Simulation summary

* rhombohedral YGaSe2 [#166]: r²SCAN+rVV10 shifted to the HSE06 gap computed excess of the optical onset over the energy gap 1.43 eV, E_onset (direct absorption, α = 10/μm) 3.05 eV, coefficient of direct absorption for 589 nm light 0.18 per μm, ideal solar cell efficiency η (thickness L = 0.5 μm, direct absorption) 5.0 %
* tetragonal lanthanum oxyfluoride: r²SCAN elastic constant C11 186 GPa, elastic constant C12 95.7 GPa, elastic constant C13 68.5 GPa, elastic constant C33 193 GPa, elastic constant C44 40.7 GPa, elastic constant C66 76.0 GPa
* monoclinic Ni3MnTe8 [#12]: r²SCAN+rVV10 V/N 23.6 Å3/atom
* Au2GeSb [R-3m]: r²SCAN absorption cross section per particle volume (C_abs/V) for a small sphere immersed in water, 400 to 700 nm 7.1 μm²/μm³, absorption cross section per particle volume (C_abs/V) for a small sphere immersed in water, 700 to 1350 nm 1.7 μm²/μm³